Crystal & Symmetry & System & Theory & DOS near E$_{F}$ (about ±0.4 eV) [states/eV per atom] \\
\hline
tetragonal Au2 In1 Zr3 & P4/mmm & Hf$_{Zr}$ (next to 4 Au, 4 In and 4 Zr), 1 in 12 & HSE06 & 0.714 \\